| Crystal | Case | Method | Remark | Etch product desorption energy [eV] |
|---|---|---|---|---|
| fluorinated monoclinic ZrO2(-111), with 18.0 F per nm² | reaction Zr(HCOO)4* → Zr vacancy + Zr(HCOO)4(g) at a top Zr atom (originally bonded to 6 F; already out on the surface, 6.4 Å from its lattice site), in a rebuilt form of the surface, 1.33 nm² cell | HSE06-D3(BJ)//r²SCAN+rVV10 | not checked against measurements; the last uptake includes an O atom's return to its site; the surface has many rebuilt forms, and lower ones may exist; the surface is metastable, as it has a lower form | 4.25 |
| fluorinated (010)-oriented beta-phase Ga2O3, fluorine areal density 11.6×10¹⁴ cm⁻² | reaction Ga(NH2)2* + F* → Ga vacancy + GaF(NH2)2(g) at a top Ga atom (originally bonded to 3 F and 2 O), 1.37 nm² cell | rev-vdW-DF2//r²SCAN+rVV10 | not checked against measurements; the surface is metastable, as it has a lower form | 5.33 |
| NiF2(110) | reaction Ni(hfac)2* → Ni vacancy + Ni(hfac)2(g) at a top Ni atom (originally bonded to 5 F), 1.20 nm² cell | RPBE//r²SCAN+rVV10 | not checked against measurements; a structure isn't fully relaxed; another spin state is close in energy; crowded by its periodic images | -1.57 |
| alpha-AlF3 (01-12), 6-fold coordinated site | reaction AlH2* + F* → Al vacancy + AlH2F(g) at a top Al atom (originally bonded to 6 F), 1.92 nm² cell | ωB97M-V//r²SCAN+rVV10 | not checked against measurements | 4.67 |
| β-PbF2 (111) surface | reaction Pb(NMe2)* + F* → Pb vacancy + PbF(NMe2)(g) at a top Pb atom (originally bonded to 7 F), 1.35 nm² cell | HSE06-D3(BJ)//r²SCAN+rVV10 | not checked against measurements; may include a rearrangement of the surface; the vacancy's form may be peculiar to r2SCAN+rVV10 | 2.35 |
| GaF3 (01-12) facet at its site of sixfold coordination | reaction Ga(HCOO)3* → Ga vacancy + Ga(HCOO)3(g) at a top Ga atom (originally bonded to 6 F), 2.01 nm² cell | rev-vdW-DF2//r²SCAN+rVV10 | not checked against measurements; a state may be metastable | 4.29 |
| fluorinated rutile SnO2(110), with 9.3 F per nm² | reaction SnH4* → Sn vacancy + SnH4(g) at a top Sn atom (originally bonded to 5 O and 1 F), 1.29 nm² cell | HSE06-D3(BJ)//r²SCAN+rVV10 | not checked against measurements; a state may be metastable; sensitive to the slab's thickness; the last uptake includes an O atom's return to its site | 1.10 |
| fluorine-terminated bixbyite-type In2O3(111) with a F surface density of 3.4 nm⁻² | reaction In(THF)* + 3 F* → In vacancy + InF3(THF)(g) at a top In atom (originally bonded to 3 O and 3 F), 1.78 nm² cell | HSE06-D3(BJ)//r²SCAN+rVV10 | not checked against measurements; a state may be metastable | 5.46 |
| CuI(110) surface | reaction Cu(CH3)* → Cu vacancy + Cu(CH3)(g) at a top Cu atom (originally bonded to 3 I), 1.52 nm² cell | HSE06-D3(BJ)//r²SCAN+rVV10 | not checked against measurements; includes a rearrangement of the surface; the vacancy's form may be peculiar to r2SCAN+rVV10 | 2.53 |
| ZnF2(110) with one added ZnF2 unit | reaction Zn(OCH3)2* → Zn(OCH3)2(g) at the added Zn atom (originally bonded to 5 F), 1.65 nm² cell | ωB97M-V//r²SCAN+rVV10 | not checked against measurements | 2.98 |
| BaF2(111) surface | reaction Ba(TMEDA)* + 2 F* → Ba vacancy + BaF2(TMEDA)(g) (TMEDA = tetramethylethylenediamine) at a top Ba atom (originally bonded to 7 F), 1.48 nm² cell | ωB97M-V//r²SCAN+rVV10 | not checked against measurements | 5.89 |
| HfF4 in amorphous form | reaction Hf(NMe2)3* + F* → Hf vacancy + HfF(NMe2)3(g) at a top Hf atom (originally bonded to 6 F), 1.39 nm² cell | ωB97M-V//r²SCAN+rVV10 | not checked against measurements; a state may be metastable; one site of one small amorphous model | 3.51 |